reaction of the OH⁻ anion with Si(OSiH$_{3}$)$_{2}$Cl–OSiH$_{3}$ (model compound for SiO$_{2}$) that cleaves the Si–O linkage in water, 3 extra explicit H2O, [etchant] = 1 M, associative pathway by ωB97M-V/SMD//B3LYP-D4 (remark: this method missed its lab check) -> electronic energy of the reactant complex relative to the separated reactants -29.5 kJ/mol, electronic energy of the first transition state relative to the separated reactants (Si-O forms and H transfer) -15.5 kJ/mol, electronic energy of the intermediate relative to the separated reactants (adduct) -100.6 kJ/mol, electronic energy of the second transition state relative to the separated reactants (Si-O breaks and H transfer) -63.0 kJ/mol, electronic energy of the product complex relative to the separated reactants -94.4 kJ/mol
the aqueous oxidation of the Si-Ge bond of SiH2F-GeH3 (a cluster model of SiGe) by peracetic acid, 3 further explicit waters, etchant at 1 mol/L, multistep oxidation by ωB97M-V/SMD//B3LYP-D4 (remark: this method missed its lab check) -> electronic energy of the reactant complex relative to the separated reactants -29.2 kJ/mol, electronic energy of the first transition state relative to the separated reactants (Si-O forms and H transfer) -14.0 kJ/mol, electronic energy of the intermediate relative to the separated reactants (adduct) -15.8 kJ/mol, electronic energy of the second transition state relative to the separated reactants (Si-O forms, Ge-O forms, Si-Ge breaks and O-O breaks) 21.8 kJ/mol, electronic energy of the product complex relative to the separated reactants -505.4 kJ/mol
Si(SiH$_{3}$)F$_{2}$-SiH$_{3}$ + OH⁻ + N(CH$_{3}$)$_{4}$⁺ (aqueous Si–Si cleavage, Si cluster model), associative reaction path, 1 M etchant as a preformed complex, 3 added explicit waters by ωB97M-V/SMD//B3LYP-D4 (remark: this method missed its lab check) -> electronic energy of the reactant complex relative to the separated reactants -34.7 kJ/mol, electronic energy of the first transition state relative to the separated reactants (Si-O forms and 2 H transfers) -30.9 kJ/mol, electronic energy of the intermediate relative to the separated reactants (adduct) -134.9 kJ/mol, electronic energy of the second transition state relative to the separated reactants (Si-Si breaks and H transfer) -80.9 kJ/mol, electronic energy of the product complex relative to the separated reactants -246.5 kJ/mol
aqueous cleavage of the Si-N bond of Si(NH2)3-NH2 (a cluster model of silicon nitride) by acetic acid, 3 extra explicit H2O, [etchant] = 1 M, associative pathway by ωB97M-V/SMD//B3LYP-D4 (remark: this method missed its lab check) -> electronic energy of the reactant complex relative to the separated reactants -55.8 kJ/mol, electronic energy of the first transition state relative to the separated reactants (Si-O forms) -50.9 kJ/mol, electronic energy of the intermediate relative to the separated reactants (adduct) -83.1 kJ/mol, electronic energy of the second transition state relative to the separated reactants (Si-N breaks) -52.0 kJ/mol, electronic energy of the product complex relative to the separated reactants -126.6 kJ/mol